DFT results

Within DFT-PBEsol, off-center N on Au's site in Au in Fm-3m (remark: not checked against measurements) is found to have a formation energy relative to that of N's most stable site of 0.37 eV.
Within rev-vdW-DF2//PBE0-D3(BJ), the gas-phase reaction Si(CH3)3(OH) → Si(CH2)(CH3)2(OH) + H (remark: not checked against measurements) is found to have a reaction enthalpy at 298 K of 421.6 kJ/mol.
CCHC(O)CHCCHC on Ru(0001) was studied in rev-vdW-DF2 (remark: this method missed its lab check), where its formation energy (against CH4(g), H2O(g) and H2(g)) equals 6.51 eV.
Within transition-state theory on optB88-vdW//r2SCAN+rVV10 (no better than guessing on published processes), the initial uptake of MoO2Cl2 after the inhibitor CF3COOH (100 Pa; a layer with a one-molecule gap in each cell wherever it stays) on adsorbate-free Mo(110) against non-crystalline Si3N4 with 4.3 NH2 and 4.3 NH per square nanometre (precursor at 10 Pa) (remark: r2SCAN+rVV10 missed its lab check on sticking probabilities; first steps on ideal surfaces, not a film's selectivity; one patch of a glass that a learned potential made; the limits are for a further step that takes 1 s or no time; the slab has a lower form; this approach missed its lab check on selectivity; uptake on Mo(110) is rough; uptake on Si3N4 may be too high) is found to have a lower limit of log10 of the uptake rate on Mo(110) over that on Si3N4 (250 °C) of 1.0, a lower limit of log10 of the uptake rate on Mo(110) over that on Si3N4 (400 °C) of -2.2, a upper limit of log10 of the uptake rate on Mo(110) over that on Si3N4 (250 °C) of 5.9 and a upper limit of log10 of the uptake rate on Mo(110) over that on Si3N4 (400 °C) of 5.7.